monoclinic Dy2MgSiO6 in #14 by DFT-r2SCAN → mean atomic volume 10.3 Å³/atom
monoclinic Rb4Cd2WO2F10 in #6 by DFT-HSE06 → computed E_g^dir 4.77 eV, computed band gap in the presence of spin-orbit coupling 4.67 eV
BaZnAsF in P4/nmm by r²SCAN+rVV10 → mass per unit volume 5.85 g/cm3, energy above the lowest-energy combination of other phases -29 meV atom⁻¹, atomisation energy per atom 4.09 eV per atom
monoclinic AuGeTeO6 in #5 by DFT-r2SCAN → highest magnetic moment on any atom 0.49 Bohr magnetons, saturation magnetic polarisation J_s 0.00 T, ferromagnetic stabilization energy relative to the lowest competing magnetic order -61.8 meV per magnetic atom
triclinic TiPd7I in #2 by r²SCAN+rVV10 → magnetic moment 0.00 μ_B/atom
tetragonal LiGaGe2N4 in #82 by a fit to the RPA's screening (on r²SCAN's bands) → inverse screening length μ 1.41 Å⁻¹
orthorhombic LuNiB4 in #55, H in an interstitial position by DFT-r2SCAN → binding energy (BE) of one additional H atom -1.08 eV, relaxation volume Ω_rel of an interstitial hydrogen atom 2.4 Å3, ΔM_tot of the cell on adding one H atom 0.00 Bohr magnetons
triclinic MgMo3S4 in #2, neutral S-site vacancy by r²SCAN+rVV10 → M_tot(with vacancy) − M_tot(pristine) 0.00 Bohr magnetons
ZrSiS in P4/nmm by DFT-r2SCAN → mass per unit volume 4.90 g/cm3, energy above the lowest-energy combination of other phases -101 meV atom⁻¹, atomisation energy per atom 5.79 eV per atom, electronic density of states at the Fermi level N(E_F) 0.12 per eV per atom [measured: density 4.91 g/cm³ (tetragonal, directly measured density)]
orthorhombic ScNi4Si in #65, (1 3 1) face, non-spin-polarized by DFT-r2SCAN → workfunction 4.44 eV
Na2Zr9C6O6 in C2/m by DFT-r2SCAN → mass per unit volume 5.59 g/cm3, atomisation energy per atom 7.04 eV per atom, electronic density of states at the Fermi level N(E_F) 0.11 per eV per atom
trigonal Ni3BeSi2 in #164 by DFT-PBEsol → mass per unit volume 6.57 g/cm3, energy above the lowest-energy combination of other phases 43 meV atom⁻¹, electronic density of states at the Fermi level N(E_F) 0.30 per eV per atom
orthorhombic Ba6La3Cu6Ta3O25 in #47 by DFT-r2SCAN → first-step weight loss due to O2 release 0.6 %
trigonal Nb5S8 in #149 by r²SCAN+rVV10 → formation energy per atom -1.33 eV per atom
monoclinic Re2O7 (rhenium(VII) oxide) in #11 by DFT-r2SCAN → mass per unit volume 5.87 g/cm3, energy above the lowest-energy combination of other phases 35 meV atom⁻¹, atomisation energy per atom 5.49 eV per atom [measured: Re2O7 (P212121): density 6.1 g/cm³ (298 K); Re2O7 (rhombic, P212121): cohesive energy 5.2299 eV per atom (0 K)]
triclinic LaY3Hf2Ta2N10 in #1, (1 0 -1) face by DFT-r2SCAN (remark: may be polar) → surface energy σ 1.71 J m-2